DFT results

At the rev-vdW-DF2 level, a 4-atom Ti cluster on bare AlN(10-10) (lowest form found, unreacted with the surface) (remark: the same calculation in r2SCAN+rVV10 missed its lab check; the flat form isn't level) shows an energy per atom to break the cluster up completely into isolated adatoms on the surface of 0.51 eV, a dissociation energy for loss of one atom as an isolated adatom of 0.74 eV, an energy per atom above the bulk-metal reference of 0.83 eV and an E_b = (E_slab + n E_atom − E_cluster/slab)/n of 4.55 eV.

According to transition-state theory with Eckart tunneling on r2SCAN-D4//ωB97X-D3(BJ), the gas-phase reaction H2O + cyclo[OSiH2OSiH2OSiH2OSiH2] → HOSiH2OSiH2OSiH2OSiH2OH (second reactant: a molecular model of a siloxane ring of four Si; surface modeled: silica) (remark: not checked against measurements) has a log10(k_∞/cm³ molecule⁻¹ s⁻¹) at 100 °C of -27.7, a log10(k_∞/cm³ molecule⁻¹ s⁻¹) at 200 °C of -24.7, a log10(k_∞/cm³ molecule⁻¹ s⁻¹) at 300 °C of -22.7 and a log10(k_∞/cm³ molecule⁻¹ s⁻¹) at 400 °C of -21.2.